Computed values

- platinum dialuminide (space group Fm-3m, No. 225), fluorite-type structure, in hydrostatic tension: r²SCAN (remark: past the first instability in r2SCAN) deformation energy at mean linear strain ε_m = 12% 662.1 meV per atom, deformation energy at mean linear strain ε_m = 14% 844.0 meV per atom, deformation energy at mean linear strain ε_m = 16% 1032.3 meV per atom, deformation energy at mean linear strain ε_m = 18% 1223.0 meV per atom
- nickel (space group Fm-3m, No. 225), in tension along [211], other stresses relaxed: PBEsol (remark: past the first instability in PBEsol) E_strain at tensile strain ε = 10% 75.4 meV per atom, E_strain at tensile strain ε = 12.5% 109.7 meV per atom, E_strain at tensile strain ε = 15% 146.9 meV per atom, E_strain at tensile strain ε = 17.5% 185.5 meV per atom, E_strain at tensile strain ε = 20% 224.4 meV per atom, E_strain at tensile strain ε = 22.5% 262.3 meV per atom
- zirconium nitride (space group Fm-3m, No. 225), in compression along [110], other stresses relaxed: r²SCAN (remark: past the first instability in r2SCAN) elastic strain energy per atom under a compressive strain of 30% 1981.9 meV per atom
- ruthenium (space group Fm-3m, No. 225), in uniaxial strain normal to (111), lateral lattice held: r²SCAN (remark: run without spin, though a magnetic state lies lower at the highest stress; past the first instability in r2SCAN) E_strain at tensile strain ε = 6% 86.8 meV per atom, E_strain at tensile strain ε = 9% 180.5 meV per atom, E_strain at tensile strain ε = 12% 295.7 meV per atom, E_strain at tensile strain ε = 15% 424.5 meV per atom, E_strain at tensile strain ε = 18% 560.5 meV per atom, E_strain at tensile strain ε = 21% 698.5 meV per atom
- silicon carbide (space group F-43m, No. 216), in uniaxial strain normal to (100), lateral lattice held: r²SCAN (remark: past the first instability in r2SCAN) E_strain at tensile strain ε = 33% 1181.4 meV per atom, E_strain at tensile strain ε = 36% 1365.8 meV per atom, E_strain at tensile strain ε = 39% 1549.6 meV per atom, E_strain at tensile strain ε = 42% 1728.0 meV per atom
- ZnO (space group P63mc), wurtzite structure, in biaxial tension in (10-10), equal strains in the plane, free along its normal: r²SCAN stored elastic energy when biaxially strained by 0.8% 1.0 meV per atom, stored elastic energy when biaxially strained by 2% 5.8 meV per atom, stored elastic energy when biaxially strained by 4% 23.1 meV per atom, stored elastic energy when biaxially strained by 6% 51.9 meV per atom, stored elastic energy when biaxially strained by 8% 91.7 meV per atom, stored elastic energy when biaxially strained by 10% 141.4 meV per atom
- phosphorus (space group Cmce, No. 64), black-phosphorus-type structure, axes a < c < b, in tension along [001], other stresses relaxed: r2SCAN+rVV10 E_strain at tensile strain ε = 30% 197.9 meV per atom, E_strain at tensile strain ε = 32.5% 220.8 meV per atom
- cobalt aluminide (space group Pm-3m, No. 221), in tension along [110], other stresses relaxed: r²SCAN (remark: run without spin, though a magnetic state lies lower at the highest stress) E_strain at tensile strain ε = 1% 1.1 meV per atom, E_strain at tensile strain ε = 2.5% 7.3 meV per atom, E_strain at tensile strain ε = 5% 28.5 meV per atom, E_strain at tensile strain ε = 7.5% 61.4 meV per atom, E_strain at tensile strain ε = 10% 104.0 meV per atom
- indium phosphide (space group F-43m, No. 216), ordered alloy with beryllium at a site fraction x = 1/8 on the indium sublattice, neutral In7BeP8 cell of symmetry F-43m, in tension along [111], other stresses relaxed: r²SCAN E_strain at tensile strain ε = 1% 0.7 meV per atom, E_strain at tensile strain ε = 2.5% 4.5 meV per atom, E_strain at tensile strain ε = 5% 17.9 meV per atom, E_strain at tensile strain ε = 7.5% 39.5 meV per atom, E_strain at tensile strain ε = 8.8% 53.0 meV per atom, E_strain at tensile strain ε = 10% 67.5 meV per atom
- vanadium nitride (space group Fm-3m, No. 225), in shear on (110) along [1-10], other stresses relaxed: r²SCAN (remark: in r2SCAN the structure is unstable, or nearly so, even before it's strained; run without spin, though a magnetic state lies lower at the highest stress) E_strain at shear strain γ = 1.4% 1.3 meV per atom, E_strain at shear strain γ = 3.5% 7.8 meV per atom, E_strain at shear strain γ = 7% 30.7 meV per atom, E_strain at shear strain γ = 10.5% 66.4 meV per atom, E_strain at shear strain γ = 14% 111.9 meV per atom, E_strain at shear strain γ = 17.5% 163.5 meV per atom
- cadmium sulfide (space group F-43m, No. 216), in shear on (111) along [1-10], other stresses relaxed: r²SCAN E_strain at shear strain γ = 21% 36.9 meV per atom, E_strain at shear strain γ = 24.5% 48.5 meV per atom, E_strain at shear strain γ = 28% 61.0 meV per atom, E_strain at shear strain γ = 31.5% 74.2 meV per atom, E_strain at shear strain γ = 35% 87.5 meV per atom, E_strain at shear strain γ = 36.8% 94.0 meV per atom
- silicon nitride (space group P31c, No. 159), α-Si3N4-type structure, in tension along [10-10], other stresses relaxed: r²SCAN E_strain at tensile strain ε = 1% 1.2 meV per atom, E_strain at tensile strain ε = 2.5% 7.5 meV per atom, E_strain at tensile strain ε = 5% 29.8 meV per atom, E_strain at tensile strain ε = 7.5% 66.7 meV per atom, E_strain at tensile strain ε = 10% 117.4 meV per atom, E_strain at tensile strain ε = 12.5% 180.7 meV per atom
- sodium chloride (space group Fm-3m, No. 225), in tension along [110], other stresses relaxed: r²SCAN E_strain at tensile strain ε = 15% 48.6 meV per atom, E_strain at tensile strain ε = 17.5% 63.4 meV per atom, E_strain at tensile strain ε = 18.1% 67.2 meV per atom, E_strain at tensile strain ε = 18.8% 71.2 meV per atom, E_strain at tensile strain ε = 20% 79.3 meV per atom